DFT results

Al1 N1, Be-Ge pair (Be_Al–Ge_Al), charge -1, spin 1/2, about Cs symmetry, nucleus: N with 1 Be at 1.79 Å, 2 Al at 1.89 Å and 1 Ge at 1.95 Å, 1.95 Å from the atom with the most spin by hybrid DFT (HSE06) (remark: this charge is never the stable one) → principal component of A(¹⁴N) with the smallest absolute value 50.7 MHz, ¹⁴N HFC principal value A_ii (second largest in magnitude) 50.9 MHz, largest-magnitude principal component of the nitrogen-14 hyperfine interaction 70.8 MHz, core-polarization contribution to the ¹⁴N isotropic hyperfine coupling constant -5.79 MHz
hexagonal BN, Al-B pair (Al_B–B_N), at the measured lattice, charge +1, spin 1/2, about Cs symmetry, nucleus: N with 3 B at 1.40 to 1.46 Å, 2.71 Å from the atom with the most spin, mean of 2 alike by hybrid DFT (HSE06) → principal component of A(¹⁴N) with the smallest absolute value -0.56 MHz, ¹⁴N HFC principal value A_ii (second largest in magnitude) -1.00 MHz, largest-magnitude principal component of the nitrogen-14 hyperfine interaction 5.78 MHz, core-polarization contribution to the ¹⁴N isotropic hyperfine coupling constant -2.20 MHz